Computed values

When V_Ga close to the coherent Al0.25Ga0.75N/GaN(0001) heterointerface, Al0.25Ga0.75N strained to GaN (1.6 Å into the Al0.25Ga0.75N from interface 1, the Ga face, (0001), of GaN against Al0.25Ga0.75N, at a site bonded to 4 N) is calculated with TASK (remark: one site in one model; shallow levels aren't counted; the defect moves or rebonds away from this site), the lowest-energy charge state with the Fermi level at the GaN valence band edge is 3 e and the equilibrium charge state with EF at the conduction band edge of GaN is -3 e.
When Si on Ga's site with added H near the interface of Si3N4 on the polar faces of GaN (3.3 Å into the GaN from interface 1, the Ga face, (0001), of GaN against Si3N4) is calculated with r2SCAN meta-GGA (remark: one site in one model; shallow levels aren't counted; the passivant doesn't stay bonded at the defect; its depth differs with its charge), the lowest-energy charge state with the Fermi level at the GaN valence band edge is 2 e and the equilibrium charge state with EF at the conduction band edge of GaN is 0.00 e.
We ran HISS on a Ga dangling bond (backed by three N) with added Cl near the interface of SiO2 on GaN(1-100) (0.6 Å into the GaN from interface 1) (remark: one site in one model; shallow levels aren't counted; a lower structure may be missing; the passivant also bonds to other atoms; its depth differs with its charge) and found that its lowest-energy charge state with the Fermi level at the GaN valence band edge is 2 e and its equilibrium charge state with EF at the conduction band edge of GaN is 0.00 e.
We ran HISS on an O vacancy near the interface of HfO2 on GaN(0001) (3.9 Å into the amorphous HfO2 from interface 2, the N face, (000-1), of GaN against HfO2, at a site bonded to 4 Hf) (remark: one site in one model; shallow levels aren't counted; the defect moves or rebonds away from this site; a lower structure may be missing) and found that its lowest-energy charge state with the Fermi level at the GaN valence band edge is 2 e and its equilibrium charge state with EF at the conduction band edge of GaN is 0.00 e.